Relaxed structures from a DFT study of these cases:
- a 2-atom Co cluster on α-cristobalite SiO2(101) with 2.4 OSiMe3 and 2.4 OH per nm²
- a single Co adatom on α-cristobalite SiO2(101) with 2.4 OSiMe3 and 2.4 OH per nm²
- a 3-atom Co cluster on α-cristobalite SiO2(101) with 2.4 OSiMe3 and 2.4 OH per nm²
- a 4-atom Co cluster on α-cristobalite SiO2(101) with 2.4 OSiMe3 and 2.4 OH per nm²
- a 5-atom Co cluster on α-cristobalite SiO2(101) with 2.4 OSiMe3 and 2.4 OH per nm²
- a 6-atom Co cluster on α-cristobalite SiO2(101) with 2.4 OSiMe3 and 2.4 OH per nm²

They can include metastable forms and reference structures, such as a clean host or a free molecule. Learned potentials proposed many of the starting structures, and made any amorphous part.

A slab (C12Co2H48O64Si36, net moment 4 μB), relaxed in PBEsol with the first 40 atoms held:
162
Lattice="12.8567 0 0 -2.0524 12.6918 0 0 0 30.6" pbc="T T F"
H 7.08 2.814 2
H 3.353 5.987 2
H -0.375 9.16 2
H 8.755 12.333 2
H 1.73 0.184 2.474
H 10.859 3.357 2.474
H 7.132 6.53 2.474
H 3.405 9.703 2.474
O 5.86 1.102 3.332
O 2.133 4.275 3.332
O 11.262 7.448 3.332
O 7.535 10.621 3.332
Si 6.589 2.542 3.355
Si 2.862 5.715 3.355
Si -0.866 8.888 3.355
Si 8.264 12.061 3.355
Si 2.254 0.294 3.843
O 9.266 0.518 3.774
Si 11.383 3.467 3.843
O 5.539 3.691 3.774
Si 7.656 6.64 3.843
O 1.812 6.864 3.774
Si 3.929 9.813 3.843
O 10.942 10.037 3.774
O 0 2.816 3.898
O 9.129 5.989 3.898
O 5.402 9.162 3.898
O 1.675 12.335 3.898
Si 5.232 0.017 4.345
O 2.383 1.84 4.29
Si 1.505 3.19 4.345
O 11.512 5.013 4.29
Si 10.634 6.363 4.345
O 7.785 8.186 4.29
Si 6.907 9.536 4.345
O 4.058 11.358 4.29
O 7.806 2.577 4.414
O 4.078 5.75 4.414
O 0.351 8.923 4.414
O 9.48 12.096 4.414
Si 1.648 8.069 4.849
Si 9.109 1.716 4.852
O 10.411 2.679 4.883
Si 5.381 4.892 4.864
O 6.688 5.849 4.882
O 2.964 9.014 4.884
Si 10.779 11.233 4.862
O -0.768 12.19 4.881
O 10.693 7.019 5.827
O 5.276 0.627 5.854
O 1.505 3.802 5.86
O 6.953 10.142 5.858
O 8.916 1.09 6.332
O 1.384 7.504 6.341
O 10.563 10.625 6.349
O 5.207 4.32 6.374
O 9.385 5.235 7.209
Si 4.755 0.263 7.346
O 0.326 1.966 7.314
Si 10.152 6.666 7.305
O 5.724 8.348 7.321
O 1.99 11.496 7.287
Si 1.017 3.425 7.369
Si 6.444 9.801 7.359
O 3.531 6.931 7.742
Si 9.567 1.23 7.813
O 3.673 1.363 7.837
Si 2.051 7.58 7.812
O 9.083 7.774 7.792
Si -1.651 10.729 7.839
O 5.37 10.915 7.847
O 11.033 0.566 7.901
Si 5.777 4.421 7.893
O -0.072 4.51 7.91
O -0.172 10.059 7.855
O 7.284 3.824 7.996
O 9.699 2.803 8.204
Si 8.834 4.156 8.28
Si 4.989 7.318 8.339
O -1.486 12.26 8.321
O 5.974 0.303 8.417
Si 12.541 0.937 8.411
O 2.266 3.492 8.401
O 5.857 5.952 8.433
O 11.366 6.653 8.373
O 2.192 9.095 8.393
O 7.65 9.847 8.443
Si 1.319 10.469 8.356
O 8.583 0.46 8.838
O 1.131 6.717 8.823
Si 3.524 2.592 8.89
O 4.847 3.539 8.874
Si -0.205 5.8 8.88
Si 8.943 8.968 8.886
O 10.258 9.915 8.877
Si 5.241 12.167 8.872
O 9.132 4.72 9.814
O 4.887 7.92 9.848
O -0.196 1.493 9.909
H 4.509 8.81 9.945
O 1.358 11.08 9.866
H 1.005 11.978 9.994
H 8.783 5.589 10.093
O 8.743 8.315 10.347
H 11.879 1.929 10.433
O 3.314 1.996 10.374
O 5.113 11.63 10.397
O -0.446 5.417 10.45
H 0.128 8.551 10.508
Co 10.6 3.671 10.941
H 11.285 8.268 10.949
H 5.864 1.614 11.067
H 7.599 2.087 11.106
H 2.359 6.707 11.222
C -0.534 8.172 11.302
H 9.773 0.085 11.394
H 0.914 3.624 11.504
C 6.805 1.52 11.63
H 4.058 4.76 11.621
H 6.402 9.81 11.647
Si -0.056 6.435 11.768
Si 5.297 12.451 11.846
Co 10.29 1.947 11.897
H 5.837 8.149 11.927
Si 3.091 2.484 11.966
H 7.52 5.893 11.963
Si 8.314 8.247 11.958
C 1.771 6.436 12.112
H 0.675 2.042 12.236
H 5.298 3.615 12.174
H 9.291 5.92 12.246
H -0.402 8.842 12.167
C 6.592 8.891 12.225
C 1.317 2.936 12.262
C 4.247 3.915 12.3
C 7.123 12.536 12.312
H 2.132 5.473 12.496
C 8.342 6.447 12.45
H 6.675 1.995 12.616
H 9.613 10.28 12.57
H 7.56 11.625 12.749
H 2.892 0.145 12.76
H 3.279 11.372 12.782
H 1.967 7.201 12.884
H 4.56 0.736 12.996
C 3.5 1.02 13.044
H 11.392 4.773 12.974
C 9.493 9.266 12.987
H 9.277 0.653 13.084
H 10.494 8.821 13.067
C 4.321 11.5 13.112
C 11.865 5.748 13.231
H 1.202 3.404 13.254
H 4.117 4.28 13.333
H 6.463 9.117 13.297
H 4.751 10.5 13.27
H 8.168 6.361 13.537
H 11.073 6.428 13.584
H 9.083 9.368 14.006
H 3.26 1.259 14.093
H -0.307 5.559 14.073
H 4.311 12.028 14.079

A slab (C12Co2H48O64Si36, net moment 4 μB), relaxed in rev-vdW-DF2 with the first 40 atoms held:
162
Lattice="12.8567 0 0 -2.0524 12.6918 0 0 0 30.6" pbc="T T F"
H 7.08 2.814 2
H 3.353 5.987 2
H -0.375 9.16 2
H 8.755 12.333 2
H 1.73 0.184 2.474
H 10.859 3.357 2.474
H 7.132 6.53 2.474
H 3.405 9.703 2.474
O 5.86 1.102 3.332
O 2.133 4.275 3.332
O 11.262 7.448 3.332
O 7.535 10.621 3.332
Si 6.589 2.542 3.355
Si 2.862 5.715 3.355
Si -0.866 8.888 3.355
Si 8.264 12.061 3.355
Si 2.254 0.294 3.843
O 9.266 0.518 3.774
Si 11.383 3.467 3.843
O 5.539 3.691 3.774
Si 7.656 6.64 3.843
O 1.812 6.864 3.774
Si 3.929 9.813 3.843
O 10.942 10.037 3.774
O 0 2.816 3.898
O 9.129 5.989 3.898
O 5.402 9.162 3.898
O 1.675 12.335 3.898
Si 5.232 0.017 4.345
O 2.383 1.84 4.29
Si 1.505 3.19 4.345
O 11.512 5.013 4.29
Si 10.634 6.363 4.345
O 7.785 8.186 4.29
Si 6.907 9.536 4.345
O 4.058 11.358 4.29
O 7.806 2.577 4.414
O 4.078 5.75 4.414
O 0.351 8.923 4.414
O 9.48 12.096 4.414
Si 9.106 1.713 4.861
O 10.413 2.677 4.895
Si 5.377 4.889 4.868
O 6.692 5.842 4.893
Si 1.648 8.068 4.851
O 2.966 9.014 4.892
Si 10.777 11.23 4.873
O -0.767 12.189 4.891
O 10.7 7.014 5.834
O 6.994 10.157 5.849
O 5.285 0.638 5.852
O 1.479 3.798 5.872
O 8.893 1.091 6.345
O 1.377 7.487 6.335
O 5.159 4.303 6.369
O 10.555 10.614 6.362
O 9.469 5.162 7.221
O 5.78 8.281 7.227
O 1.96 11.477 7.224
Si 4.742 0.238 7.331
Si 10.175 6.635 7.315
Si 6.451 9.76 7.325
O 0.32 1.952 7.353
Si 1.005 3.424 7.393
O 3.563 6.912 7.693
Si 9.533 1.163 7.839
O 3.654 1.336 7.826
Si 2.083 7.567 7.791
O 9.056 7.704 7.798
O 5.327 10.844 7.77
O 11.016 0.523 7.893
O 7.289 3.777 7.878
Si 5.777 4.382 7.872
O -0.18 10.026 7.873
Si -1.667 10.688 7.863
O -0.081 4.494 7.984
O 9.66 2.725 8.313
Si 8.821 4.103 8.258
Si 5.029 7.293 8.284
Si 1.326 10.454 8.328
O 5.952 0.24 8.419
Si 12.518 0.902 8.421
O 2.278 3.489 8.406
O 5.879 5.912 8.428
O 11.384 6.663 8.393
O 2.222 9.092 8.357
O 7.628 9.803 8.447
O -1.505 12.223 8.365
O 8.561 0.341 8.839
O 1.177 6.704 8.807
Si 5.204 12.057 8.85
Si 3.527 2.565 8.887
O 4.874 3.487 8.871
Si -0.181 5.819 8.928
Si 8.911 8.904 8.897
O 10.234 9.852 8.883
O 8.986 4.701 9.808
O 4.937 7.952 9.77
O 1.399 11.1 9.829
O 12.595 1.456 9.936
H 4.602 8.861 9.864
H 8.72 5.621 10.003
H 1.007 11.98 9.966
O 8.69 8.219 10.344
O 5.06 11.409 10.326
H 11.851 1.93 10.411
O 3.31 1.962 10.371
O -0.365 5.545 10.519
H 0.207 8.704 10.457
H 11.385 8.393 10.938
H 5.759 1.378 11.048
H 7.514 1.721 11.126
Co 10.134 3.561 11.14
H 2.509 6.697 11.07
C -0.427 8.334 11.274
H 1.001 3.766 11.416
H 4.168 4.766 11.488
C 6.673 1.222 11.638
H 6.185 9.408 11.696
Si 0.098 6.609 11.768
Si 3.127 2.543 11.944
Si 5.025 12.106 11.862
H 7.495 12.299 11.922
H 5.391 3.597 12.025
C 1.953 6.629 12.017
H 5.872 7.687 11.981
Si 8.312 8.144 11.977
H 7.778 5.715 12.109
H -0.296 9.031 12.117
H 0.703 2.222 12.217
C 1.371 3.096 12.203
C 4.36 3.938 12.187
H 9.551 5.944 12.21
C 6.511 8.532 12.271
H 2.786 11.129 12.296
H 9.462 10.315 12.416
Co 10.592 2.159 12.454
C 8.576 6.365 12.506
H 6.557 1.721 12.612
H 2.311 5.753 12.571
H 2.205 7.524 12.611
C 6.721 12.023 12.659
H 2.808 0.248 12.818
C 3.76 11.106 12.807
C 9.409 9.336 12.919
H 4.086 10.056 12.864
H 10.434 8.96 13.029
C 3.423 1.114 13.113
H 6.976 11.049 13.09
H 4.467 0.79 13.166
H 1.271 3.61 13.173
H 4.291 4.344 13.21
H 11.938 4.938 13.309
C -0.72 6.021 13.348
H 6.351 8.74 13.343
H 8.811 0.08 13.469
H 11.183 6.527 13.549
H 8.522 6.288 13.605
H 3.624 11.473 13.836
H 9 9.501 13.929
H 3.105 1.408 14.127
H -0.053 6.22 14.202

A slab (C12Co3H48O64Si36, net moment 5 μB), relaxed in r2SCAN+rVV10 with the first 40 atoms held:
163
Lattice="12.8567 0 0 -2.0524 12.6918 0 0 0 30.6" pbc="T T F"
H 7.08 2.814 2
H 3.353 5.987 2
H -0.375 9.16 2
H 8.755 12.333 2
H 1.73 0.184 2.474
H 10.859 3.357 2.474
H 7.132 6.53 2.474
H 3.405 9.703 2.474
O 5.86 1.102 3.332
O 2.133 4.275 3.332
O 11.262 7.448 3.332
O 7.535 10.621 3.332
Si 6.589 2.542 3.355
Si 2.862 5.715 3.355
Si -0.866 8.888 3.355
Si 8.264 12.061 3.355
Si 2.254 0.294 3.843
O 9.266 0.518 3.774
Si 11.383 3.467 3.843
O 5.539 3.691 3.774
Si 7.656 6.64 3.843
O 1.812 6.864 3.774
Si 3.929 9.813 3.843
O 10.942 10.037 3.774
O 0 2.816 3.898
O 9.129 5.989 3.898
O 5.402 9.162 3.898
O 1.675 12.335 3.898
Si 5.232 0.017 4.345
O 2.383 1.84 4.29
Si 1.505 3.19 4.345
O 11.512 5.013 4.29
Si 10.634 6.363 4.345
O 7.785 8.186 4.29
Si 6.907 9.536 4.345
O 4.058 11.358 4.29
O 7.806 2.577 4.414
O 4.078 5.75 4.414
O 0.351 8.923 4.414
O 9.48 12.096 4.414
Si 9.1 1.723 4.836
Si 5.376 4.892 4.847
Si 1.649 8.069 4.835
O 10.412 2.666 4.867
O 6.682 5.843 4.864
O 2.957 9.014 4.863
Si 10.78 11.233 4.851
O -0.78 12.198 4.866
O 5.277 0.622 5.843
O 1.501 3.812 5.848
O 10.688 6.991 5.83
O 6.967 10.152 5.842
O 8.853 1.14 6.315
O 5.174 4.305 6.336
O 1.421 7.467 6.308
O 10.609 10.624 6.337
O 9.614 5.065 7.233
O 5.831 8.252 7.22
Si 4.819 0.217 7.341
O 0.441 1.952 7.334
Si 10.235 6.556 7.313
Si 6.492 9.721 7.324
O 2.082 11.45 7.278
Si 1.107 3.431 7.366
O 11.048 0.604 7.649
O 7.362 3.782 7.728
O 3.62 6.905 7.663
Si 2.141 7.544 7.747
Si 9.542 1.181 7.766
Si 5.858 4.361 7.799
O 9.1 7.569 7.848
Si -1.613 10.64 7.827
O 3.749 1.306 7.863
O -0.106 10.087 7.853
O 5.388 10.761 7.87
O 0.011 4.436 8.004
Si 12.513 0.884 8.231
Si 5.086 7.247 8.249
O 6.091 0.25 8.34
O 2.398 3.482 8.324
Si 8.853 4.083 8.272
O 11.493 6.632 8.321
O 2.258 9.054 8.296
O 9.652 2.68 8.364
O 5.934 5.878 8.364
O 7.725 9.736 8.367
Si 1.403 10.44 8.355
O -1.588 12.186 8.353
O 8.694 0.254 8.761
O 4.986 3.463 8.809
O 1.256 6.661 8.757
O 10.318 9.731 8.78
Si 5.29 12.053 8.84
Si 3.635 2.576 8.85
Si -0.099 5.796 8.88
Si 8.975 8.835 8.852
O 5.02 7.872 9.744
O 12.478 1.31 9.822
O 8.869 4.703 9.769
O 1.496 11.055 9.828
H 8.473 5.568 9.907
H 4.622 8.74 9.864
H 12.134 2.147 10.15
O 8.767 8.268 10.334
O 3.37 2.099 10.352
H 0.205 8.593 10.368
H 0.683 11.264 10.391
O 5.136 11.57 10.364
O -0.288 5.502 10.455
H 7.485 1.99 10.828
Co -1.442 12.405 10.759
H 11.388 8.366 10.919
H 5.812 1.493 11.078
H 2.466 6.743 11.225
C -0.416 8.279 11.207
H 9.788 0.148 11.415
C 6.814 1.461 11.511
H 1.004 3.705 11.469
H 6.458 9.762 11.494
H 4.099 4.808 11.589
Si 0.047 6.54 11.725
Co -1.216 10.453 11.843
Si 5.338 12.406 11.796
Si 3.154 2.552 11.921
H 7.297 5.928 11.889
Si 8.31 8.172 11.925
H 5.851 8.207 12.049
H 5.348 3.675 12.086
H 9.042 5.767 12.099
C 1.861 6.586 12.121
H -0.136 8.928 12.084
H 0.77 2.094 12.204
C 1.379 3.006 12.221
C 6.643 8.942 12.189
C 4.314 3.972 12.259
C 7.142 12.474 12.258
H 3.834 0.169 12.363
C 8.175 6.369 12.372
Co -0.014 12.227 12.444
H 6.805 2.02 12.45
H 9.783 10.083 12.512
H 2.205 5.679 12.615
H 7.562 11.516 12.564
H 3.293 11.342 12.673
H 2.051 7.426 12.797
C 9.59 9.071 12.945
C 3.577 1.055 12.995
H 10.861 6.017 13.044
H 10.53 8.525 13.041
H 9.34 0.483 13.085
C 4.301 11.516 13.057
H 1.26 3.468 13.206
C -0.919 5.962 13.2
H 6.576 9.334 13.206
H 4.229 4.339 13.285
H 4.728 10.542 13.297
H -0.67 4.925 13.438
H 8.025 6.269 13.45
H 4.477 1.201 13.599
H 2.773 0.832 13.734
H 9.228 9.256 13.959
H 4.218 12.083 13.988
H -0.675 6.574 14.073

A slab (C12Co3H48O64Si36, net moment 5 μB), relaxed in r2SCAN+rVV10 with the first 40 atoms held:
163
Lattice="12.8567 0 0 -2.0524 12.6918 0 0 0 30.6" pbc="T T F"
H 7.08 2.814 2
H 3.353 5.987 2
H -0.375 9.16 2
H 8.755 12.333 2
H 1.73 0.184 2.474
H 10.859 3.357 2.474
H 7.132 6.53 2.474
H 3.405 9.703 2.474
O 5.86 1.102 3.332
O 2.133 4.275 3.332
O 11.262 7.448 3.332
O 7.535 10.621 3.332
Si 6.589 2.542 3.355
Si 2.862 5.715 3.355
Si -0.866 8.888 3.355
Si 8.264 12.061 3.355
Si 2.254 0.294 3.843
O 9.266 0.518 3.774
Si 11.383 3.467 3.843
O 5.539 3.691 3.774
Si 7.656 6.64 3.843
O 1.812 6.864 3.774
Si 3.929 9.813 3.843
O 10.942 10.037 3.774
O 0 2.816 3.898
O 9.129 5.989 3.898
O 5.402 9.162 3.898
O 1.675 12.335 3.898
Si 5.232 0.017 4.345
O 2.383 1.84 4.29
Si 1.505 3.19 4.345
O 11.512 5.013 4.29
Si 10.634 6.363 4.345
O 7.785 8.186 4.29
Si 6.907 9.536 4.345
O 4.058 11.358 4.29
O 7.806 2.577 4.414
O 4.078 5.75 4.414
O 0.351 8.923 4.414
O 9.48 12.096 4.414
Si 9.106 1.725 4.832
Si 5.375 4.89 4.849
Si 1.651 8.065 4.841
Si 10.772 11.236 4.849
O 10.412 2.673 4.866
O 6.681 5.842 4.865
O 2.951 9.023 4.866
O -0.772 12.183 4.868
O 5.323 0.634 5.838
O 1.529 3.804 5.847
O 10.69 6.989 5.833
O 6.918 10.141 5.855
O 8.891 1.131 6.307
O 5.168 4.278 6.328
O 1.458 7.449 6.316
O 10.508 10.662 6.335
O 9.469 5.134 7.205
O 1.958 11.523 7.184
Si 4.779 0.254 7.304
O 0.382 1.948 7.283
Si 1.058 3.417 7.342
Si 10.171 6.588 7.308
O 5.752 8.291 7.278
Si 6.437 9.748 7.354
O -0.222 10.088 7.733
O 11.031 0.581 7.768
Si 9.553 1.222 7.77
O 3.702 1.356 7.769
O 7.308 3.735 7.805
Si 5.819 4.363 7.808
Si 2.089 7.568 7.798
O 9.086 7.671 7.802
Si -1.713 10.708 7.817
O -0.031 4.476 7.896
O 3.572 6.956 7.857
O 5.367 10.827 7.916
Si 1.271 10.468 8.184
Si 12.515 0.926 8.313
O 9.682 2.745 8.3
Si 8.812 4.108 8.273
O 5.93 5.89 8.309
O 2.139 9.124 8.251
O 5.955 0.211 8.408
O 2.303 3.468 8.37
O 11.396 6.6 8.358
Si 5.081 7.275 8.358
O 7.676 9.781 8.393
O -1.571 12.226 8.369
O 8.589 0.388 8.742
Si 3.572 2.575 8.827
O 4.897 3.499 8.816
O 1.142 6.721 8.78
O 10.254 9.828 8.828
Si -0.163 5.775 8.853
Si 8.936 8.884 8.864
Si 5.245 12.12 8.872
O 1.219 11.141 9.702
O 12.512 1.53 9.817
O 8.89 4.712 9.775
O 5.201 7.837 9.849
H 1.029 12.086 9.803
H 12.195 2.428 9.954
H 8.383 5.503 9.981
O 3.345 1.925 10.279
O 8.739 8.273 10.332
O -0.306 5.332 10.398
H 4.499 8.35 10.372
O 5.209 11.787 10.46
H 7.715 2.293 10.617
H -0.095 8.436 10.596
H 11.073 8.03 10.958
H 6.428 9.8 10.97
H 10.069 1.006 11.135
H 6.12 1.75 11.134
H 6.599 6.175 11.096
Co 2.321 10.176 11.071
H 8.084 11.943 11.14
C -0.765 8.003 11.346
C 7.174 1.783 11.416
H 2.205 6.728 11.397
H 3.93 4.714 11.481
H 1.021 3.503 11.578
Si 7.85 0.073 11.705
C 9.718 0.116 11.66
Si -0.193 6.289 11.762
Si 7.981 8.118 11.804
Si 3.204 2.377 11.879
H 5.301 3.716 11.938
C 7.24 6.418 11.947
Co 4.396 10.088 11.867
C 6.712 9.464 11.971
H 0.807 1.838 12.117
C 4.246 3.901 12.142
H 7.99 5.635 12.082
Co 2.92 8.364 12.111
C 1.417 2.734 12.244
H -0.71 8.651 12.224
H 7.267 2.398 12.316
C 1.609 6.438 12.298
H 4.721 0.518 12.546
H 5.817 9.043 12.52
H 7.14 10.291 12.537
H 10.142 0.136 12.667
H 10.621 5.32 12.727
H 2.041 5.524 12.705
H 3.039 0.095 12.802
H 6.593 6.399 12.83
C 3.76 0.914 12.88
C 11.656 5.425 13.06
H 1.638 7.208 13.1
H 9.734 9.336 13.06
H 4.162 4.264 13.17
H 12.047 4.421 13.238
H 9.985 7.594 13.207
C 9.226 8.374 13.164
H 1.303 3.083 13.274
H 4.388 11.221 13.298
C 5.166 12.042 13.315
H 6.699 0.136 13.871
H 3.85 1.166 13.94
H 5.985 11.687 13.943
H 11.659 5.964 14.01
H 8.698 8.379 14.122

A slab (C12Co3H48O64Si36, net moment 5 μB), relaxed in r2SCAN+rVV10 with the first 40 atoms held:
163
Lattice="12.8567 0 0 -2.0524 12.6918 0 0 0 30.6" pbc="T T F"
H 7.08 2.814 2
H 3.353 5.987 2
H -0.375 9.16 2
H 8.755 12.333 2
H 1.73 0.184 2.474
H 10.859 3.357 2.474
H 7.132 6.53 2.474
H 3.405 9.703 2.474
O 5.86 1.102 3.332
O 2.133 4.275 3.332
O 11.262 7.448 3.332
O 7.535 10.621 3.332
Si 6.589 2.542 3.355
Si 2.862 5.715 3.355
Si -0.866 8.888 3.355
Si 8.264 12.061 3.355
Si 2.254 0.294 3.843
O 9.266 0.518 3.774
Si 11.383 3.467 3.843
O 5.539 3.691 3.774
Si 7.656 6.64 3.843
O 1.812 6.864 3.774
Si 3.929 9.813 3.843
O 10.942 10.037 3.774
O 0 2.816 3.898
O 9.129 5.989 3.898
O 5.402 9.162 3.898
O 1.675 12.335 3.898
Si 5.232 0.017 4.345
O 2.383 1.84 4.29
Si 1.505 3.19 4.345
O 11.512 5.013 4.29
Si 10.634 6.363 4.345
O 7.785 8.186 4.29
Si 6.907 9.536 4.345
O 4.058 11.358 4.29
O 7.806 2.577 4.414
O 4.078 5.75 4.414
O 0.351 8.923 4.414
O 9.48 12.096 4.414
Si 9.103 1.724 4.833
Si 5.377 4.892 4.849
Si 1.648 8.067 4.838
O 10.413 2.668 4.867
O 6.682 5.846 4.865
O 2.957 9.012 4.864
Si 10.781 11.233 4.852
O -0.781 12.202 4.867
O 5.275 0.662 5.824
O 1.504 3.798 5.849
O 10.679 7.001 5.827
O 6.933 10.149 5.85
O 8.873 1.134 6.31
O 5.191 4.304 6.342
O 1.419 7.458 6.31
O 10.625 10.614 6.336
O 9.588 5.088 7.223
O 2.064 11.48 7.194
Si 4.794 0.249 7.313
Si 10.207 6.58 7.31
O 5.786 8.28 7.262
Si 6.465 9.744 7.346
O 0.416 1.984 7.401
Si 1.096 3.457 7.371
O 11.055 0.59 7.685
O 3.592 6.887 7.694
Si 9.558 1.194 7.762
O 3.72 1.337 7.835
O 7.361 3.789 7.787
Si 5.854 4.367 7.816
Si 2.127 7.565 7.755
O 9.068 7.593 7.836
Si -1.599 10.631 7.827
O 0.016 4.515 7.94
O -0.088 10.085 7.87
O 5.379 10.791 7.923
O 2.293 9.09 8.243
O 6.065 0.288 8.307
Si 12.52 0.87 8.271
O 9.689 2.703 8.328
O 2.382 3.522 8.332
Si 8.869 4.095 8.282
O 11.459 6.671 8.325
Si 5.056 7.249 8.276
Si 1.435 10.474 8.309
O -1.569 12.178 8.347
O 5.925 5.89 8.368
O 7.716 9.761 8.369
O 8.672 0.305 8.753
Si 3.608 2.591 8.845
O 4.965 3.473 8.818
O 1.208 6.751 8.799
O 10.32 9.726 8.774
Si 5.262 12.116 8.849
Si -0.122 5.839 8.862
Si 8.961 8.851 8.856
O 1.614 11.172 9.733
O 8.946 4.701 9.783
O 4.987 7.848 9.784
O 12.493 1.24 9.878
H 4.546 8.693 9.914
H 8.428 5.485 9.987
H 12.198 2.086 10.231
O 3.316 2.096 10.337
O 8.754 8.295 10.345
O -0.333 5.448 10.41
H 0.88 11.213 10.435
O 5.095 11.744 10.401
H 7.343 2.197 10.616
H -0.077 8.597 10.834
Co -1.476 12.307 10.828
H 6.647 6.119 11.049
H 11.035 8.139 10.974
H 6.374 9.85 11.027
H 5.745 1.649 11.112
H 9.723 0.885 11.261
C 6.793 1.692 11.414
H 0.869 3.606 11.465
C -0.846 8.096 11.464
H 3.833 4.855 11.601
H 2.125 6.859 11.644
Co -0.859 10.316 11.633
Si 5.43 12.685 11.74
Si -0.274 6.339 11.81
Si 7.963 8.101 11.796
Si 3.058 2.528 11.906
C 7.288 6.364 11.9
H 7.835 11.936 11.872
C 9.324 0.171 11.987
H 8.053 5.594 12.013
C 6.588 9.333 11.96
H 5.171 3.811 12.061
H 0.688 1.976 12.185
C 1.263 2.908 12.208
H 3.892 0.177 12.343
H 6.872 2.318 12.307
C 4.118 4.023 12.25
H 5.665 8.854 12.292
C 1.465 6.499 12.438
Co 0.151 12.225 12.366
H -0.9 8.572 12.472
H 10.44 5.414 12.597
H 6.865 10.085 12.699
H 1.873 5.565 12.82
H 6.649 6.306 12.787
H 3.573 11.564 12.914
H 9.538 0.565 12.985
C 3.562 1.06 12.976
C 11.455 5.463 12.996
H 11.799 4.436 13.14
H 9.626 9.387 13.099
H 1.132 3.354 13.198
H 1.495 7.236 13.246
C 9.149 8.405 13.196
C 4.577 11.893 13.193
H 4.019 4.363 13.285
H 9.928 7.651 13.29
H 4.455 1.245 13.581
H 5.113 11.022 13.567
H 2.778 0.779 13.728
H 11.42 5.946 13.975
H 4.484 12.603 14.019
H 8.579 8.407 14.131

A slab (C12Co3H48O64Si36, net moment 5 μB), relaxed in r2SCAN+rVV10 with the first 40 atoms held:
163
Lattice="12.8567 0 0 -2.0524 12.6918 0 0 0 30.6" pbc="T T F"
H 7.08 2.814 2
H 3.353 5.987 2
H -0.375 9.16 2
H 8.755 12.333 2
H 1.73 0.184 2.474
H 10.859 3.357 2.474
H 7.132 6.53 2.474
H 3.405 9.703 2.474
O 5.86 1.102 3.332
O 2.133 4.275 3.332
O 11.262 7.448 3.332
O 7.535 10.621 3.332
Si 6.589 2.542 3.355
Si 2.862 5.715 3.355
Si -0.866 8.888 3.355
Si 8.264 12.061 3.355
Si 2.254 0.294 3.843
O 9.266 0.518 3.774
Si 11.383 3.467 3.843
O 5.539 3.691 3.774
Si 7.656 6.64 3.843
O 1.812 6.864 3.774
Si 3.929 9.813 3.843
O 10.942 10.037 3.774
O 0 2.816 3.898
O 9.129 5.989 3.898
O 5.402 9.162 3.898
O 1.675 12.335 3.898
Si 5.232 0.017 4.345
O 2.383 1.84 4.29
Si 1.505 3.19 4.345
O 11.512 5.013 4.29
Si 10.634 6.363 4.345
O 7.785 8.186 4.29
Si 6.907 9.536 4.345
O 4.058 11.358 4.29
O 7.806 2.577 4.414
O 4.078 5.75 4.414
O 0.351 8.923 4.414
O 9.48 12.096 4.414
Si 9.103 1.724 4.837
Si 5.372 4.894 4.844
Si 1.65 8.067 4.842
O 10.412 2.669 4.867
O 6.683 5.84 4.866
O 2.956 9.016 4.864
Si 10.779 11.235 4.853
O -0.778 12.195 4.866
O 5.265 0.616 5.849
O 1.562 3.825 5.83
O 10.706 6.972 5.842
O 6.942 10.127 5.854
O 8.872 1.147 6.322
O 5.113 4.327 6.328
O 1.435 7.466 6.319
O 10.582 10.651 6.347
O 0.219 2.058 7.196
O 9.349 5.2 7.199
Si 4.697 0.272 7.326
Si 0.994 3.486 7.295
Si 10.114 6.622 7.3
O 5.624 8.364 7.284
Si 6.384 9.792 7.334
O 1.909 11.529 7.263
O -0.068 4.614 7.743
O 9.06 7.768 7.717
Si 9.457 1.288 7.814
O 3.644 1.417 7.758
O 7.205 3.755 7.789
Si 5.729 4.41 7.815
Si 2.036 7.607 7.81
O 5.348 10.945 7.786
O 10.937 0.641 7.872
O 3.497 6.921 7.891
Si -1.695 10.75 7.857
O -0.219 10.128 7.96
Si 12.457 0.997 8.231
O 9.593 2.823 8.306
Si 8.694 4.167 8.262
O 5.875 5.942 8.335
Si 5.002 7.306 8.346
O 2.184 9.141 8.272
O -1.61 12.319 8.299
O 5.898 0.284 8.412
O 2.163 3.447 8.399
O 11.273 6.601 8.429
O 7.578 9.771 8.426
Si 1.307 10.506 8.38
O 8.495 0.476 8.803
Si 3.482 2.607 8.841
O 4.769 3.587 8.807
Si -0.226 5.812 8.823
O 1.028 6.826 8.797
Si 8.898 8.93 8.83
O 10.171 9.93 8.833
Si 5.172 12.163 8.839
O -0.239 1.587 9.767
O 8.698 4.794 9.755
O 1.475 11.124 9.842
H 8.281 5.654 9.872
O 5.072 7.898 9.858
H 12.352 2.483 10.01
H 4.676 8.76 10.022
O 3.252 2.046 10.322
O -0.323 5.201 10.309
O 8.734 8.234 10.274
O 5.077 11.611 10.345
H 0.73 11.381 10.466
H 8.151 12.055 10.535
H 2.697 5.97 10.717
Co 0.883 0.283 10.902
H 2.576 4.222 10.937
H 7.866 10.387 11.03
H 6.055 2.839 11.17
C 7.762 11.425 11.338
H 8.357 1.595 11.446
C 2.349 5.183 11.391
H 10.49 5.931 11.407
H 3.14 12.445 11.388
H 11.339 9.134 11.509
H 4.912 4.073 11.682
Si 0.537 5.378 11.734
H 0.55 7.853 11.703
Si 5.996 11.85 11.72
Si 3.881 1.821 11.855
C 5.282 3.071 11.908
Si 9.171 8.009 11.854
Co -1.154 11.07 11.982
H 8.925 5.574 12.127
C 9.76 6.277 12.137
H 10.011 10.257 12.131
C 4.598 0.129 12.221
C 10.515 9.267 12.243
H 8.39 11.602 12.216
C 8.058 0.936 12.265
H 2.922 5.266 12.318
C 0.329 7.083 12.448
H 1.857 11.928 12.408
Co 2.374 0.09 12.548
H 0.06 3.052 12.487
H 6.826 7.806 12.555
H 5.246 9.686 12.65
H 7.106 1.289 12.65
C -0.176 4.062 12.841
H 5.755 3.101 12.893
H 11.593 4.157 12.872
H -0.661 7.271 12.855
C 7.718 8.28 12.973
C 5.244 10.722 12.995
H 5.229 0.237 13.108
H 8.805 1.048 13.057
H 10.208 6.226 13.134
H 7.495 9.329 13.146
H 2.229 3.129 13.238
H 4.209 10.999 13.192
C 2.794 2.207 13.35
H 1.052 7.214 13.259
H 10.883 9.132 13.265
H 1.999 1.457 13.66
H 0.195 4.139 13.865
H 7.917 7.813 13.941
H 5.789 10.757 13.942
H 3.469 2.318 14.206
